Compound  System  Theory  Remark  Result
thermal ALD of TiN on N/Ti-terminated TiN(100) from Ti(N(CH3)2)3Cp, then NH3, then H2  doses: 10 Pa for 2 s then 100 Pa for 10 s then 100 Pa for 10 s, with 5 s purges  a mean-field microkinetic model on r2SCAN+rVV10//rev-vdW-DF2 (worse than guessing on published processes)  this model missed its lab check; the model lacks some of a nitride's states, so a lack of growth may be false; growth from the precursor alone may be false; the model has no sink for the precursor's carbon, so any that stays limits growth  bottom of the ALD process temperature window, scan of 50–400 °C 400 °C
thermal atomic layer deposition of Mo on Mo(111) from MoF6 and Si2H6, with MoF6 dosed first  doses: 10 Pa for 2 s then 100 Pa for 10 s, with 5 s purges  a mean-field microkinetic model on rev-vdW-DF2 (worse than guessing on published processes)  this model missed its lab check; some by-products' volatility is assumed; whether it grows is reversed if a metal atom can join or leave the film with one halogen; saturation is unsure, as dense layers rebuild the surface; the precursor may go on decomposing, so the real window may end far lower; the film may be impure; by-products leave only because the model's crowding weakens their binding  bottom of the ALD process temperature window, scan of 50–400 °C 300 °C; atomic layer deposition window, upper temperature (scanned 50–400 °C) 400 °C
thermal ALD of Co on Co(0001) from CoCp(CO)2, then H2O2  doses: 10 Pa for 2 s then 100 Pa for 10 s, with 5 s purges  a mean-field microkinetic model on r2SCAN+rVV10//rev-vdW-DF2 (worse than guessing on published processes)  this model missed its lab check; the model has no sink for the precursor's carbon, so any that stays limits growth  bottom of the ALD process temperature window, scan of 50–400 °C 325 °C
thermal ALD MoSi2 (substrate: hexagonal MoSi2(10-11), termination: Si, pulse order: MoCl4, Si3H8)  doses: 10 Pa for 2 s then 100 Pa for 10 s, with 5 s purges  a mean-field microkinetic model on r2SCAN+rVV10//rev-vdW-DF2 (worse than guessing on published processes)  this model missed its lab check; some by-products' volatility is assumed; saturation is unsure, as dense layers rebuild the surface; a dose's limit may be the assumed depth at some temperatures  bottom of the ALD process temperature window, scan of 50–400 °C 175 °C; atomic layer deposition window, upper temperature (scanned 50–400 °C) 400 °C
Rh growth on Rh(211) by thermal ALD with alternating pulses of Rh(acac)3 and O2  doses: 10 Pa for 2 s then 100 Pa for 10 s, with 5 s purges, acac: acetylacetonate  a mean-field microkinetic model on rev-vdW-DF2 (worse than guessing on published processes)  this model missed its lab check; every site acts as a step edge in the model; the model has no sink for the precursor's carbon, so any that stays limits growth; crowding rests on a rough rule; saturation is unsure, as dense layers rebuild the surface; rests on which adsorbates are assumed to crowd each other; the precursor may go on decomposing, so the real window may end far lower; the film may be impure; the window has gaps  bottom of the ALD process temperature window, scan of 50–400 °C 100 °C
Ir thermal ALD on Ir(100) with Ir(acac)(CO)2 as the precursor and NH3 as the co-reactant  doses: 10 Pa for 2 s then 100 Pa for 10 s, with 5 s purges, acac: acetylacetonate  a mean-field microkinetic model on optB88-vdW//rev-vdW-DF2 (worse than guessing on published processes)  this model missed its lab check; the model has no sink for the precursor's carbon, so any that stays limits growth; saturation is unsure, as dense layers rebuild the surface  bottom of the ALD process temperature window, scan of 50–400 °C 375 °C